Simulation summary

Task: estimate the r2SCAN+rVV10 result for the reaction O-Mn(C5H5)* + H2O + H2O → O-Mn(OH)* + CpH + H2O (co-reactant's ligand exchange; following O-H* + MnCp2 → O-Mn(C5H5)* + CpH; the grafted Mn is bonded to one O and one OH of the surface) on α-cristobalite SiO2(101) with 4.9 single silanols per nm² (1.63 nm² cell) (remark: the reference surface isn't in its lowest form; the reference surface relaxed to a lower form).
Answer: difference in zero-point energy between the transition state and the adsorbed state -0.16 eV, difference in zero-point energy between the transition state and the separated reactants 0.03 eV and zero-point correction to the co-adsorption energy of both molecules before reaction 0.19 eV